{"formula": "tetragonal Cd3Hg2SeS4", "sg": "#119", "xc": "r2SCAN+rVV10", "m* of holes parallel to the (001) plane [m0]": 0.59, "hole effective mass along c [m0]": 3.0}
{"formula": "orthorhombic Cu2Rh2La3Si4", "sg": "#71", "xc": "r²SCAN", "5d-projected electron count per La site in the occupied bands": 2.2, "occupied La 5d band centre relative to E_F [eV]": -2.45, "4f-projected electron count per La site in the occupied bands": 0.2, "occupied La 4f band centre relative to E_F [eV]": -2.00, "4d-projected electron count per Rh site in the occupied bands": 8.3, "occupied Rh 4d band centre relative to E_F [eV]": -3.28}